According to optPBE-vdW, monoclinic TiWSi₄ (001) (space group C2/m) (slab thickness = 14.1 Å) has a work function of 4.76 eV.